DFT results

1. reconstructed a-InGaZnO4 surface with OH, where Cl has displaced OH at 3.4 per square nanometre, recoil ejection of InCl from the surface, E_recoil = 14.02 eV applied to InCl as a whole along the outward surface normal, 4 In-O surface bonds, In 1.89 Å below the topmost atom, 1.16 nm² cell, 0 K, single trajectory, desorbing fragment = kicked atoms and any ligands dragged along, minus those lost: r²SCAN molecular dynamics (remark: a learned potential made the glass) height gained by the departing fragment at t = 13.3 fs 0.55 angstrom, height gained by the departing fragment at t = 25.3 fs 1.02 angstrom, height gained by the departing fragment at t = 40.3 fs 1.55 angstrom, height gained by the departing fragment at t = 55.3 fs 2.02 angstrom, height gained by the departing fragment at t = 73.3 fs 2.51 angstrom, height gained by the departing fragment at t = 95.8 fs 3.02 angstrom
2. initially bare monoclinic HfO2(-111), then modified (O replaced by 2 Cl: 5.3 per nm²), recoil ejection of HfCl2 from the surface, kick along the outward normal to the group HfCl2 as a whole with ligands that it shared with its neighbours, which has 4 Hf-O and 2 Cl-Hf bonds to the surface and whose Hf lies 5.73 Å below the highest atom, 1.31 nm² cell at 0 K, one trajectory after a recoil of 19.99 eV, the departing fragment being the kicked atoms with any ligands that hung on them, less any that have broken away: r²SCAN molecular dynamics (remark: may be off, as the trajectory didn't conserve energy well) height gained by the departing fragment at t = 14.58 fs 0.56 angstrom, height gained by the departing fragment at t = 29.61 fs 1.08 angstrom, height gained by the departing fragment at t = 45.84 fs 1.58 angstrom, height gained by the departing fragment at t = 63.32 fs 2.06 angstrom, height gained by the departing fragment at t = 81.05 fs 2.50 angstrom, height gained by the departing fragment at t = 105.89 fs 3.04 angstrom
3. β-Si3N4(0001):NH2,NH (6.0 and 6.0 nm⁻²) with 0.7 nm⁻² HCl then added, recoil ejection of Si(NH3) from the surface, E_recoil = 33.18 eV applied to Si(NH3) as a whole along the outward surface normal, 3 Si-N surface bonds, Si 2.70 Å below the topmost atom, 1.50 nm² cell, 0 K, single trajectory, desorbing fragment = kicked atoms and any ligands dragged along, minus those lost: r²SCAN molecular dynamics height gained by the departing fragment at t = 4.5 fs 0.53 angstrom, height gained by the departing fragment at t = 9 fs 1.02 angstrom, height gained by the departing fragment at t = 14.26 fs 1.55 angstrom, height gained by the departing fragment at t = 19.35 fs 2.02 angstrom, height gained by the departing fragment at t = 25.39 fs 2.54 angstrom, height gained by the departing fragment at t = 31.32 fs 3.02 angstrom